Computed values

r2SCAN+rVV10 gives MgPmCsTe₃ [P2₁/m, #11] an energy separation between the two highest valence bands of 0.00 eV.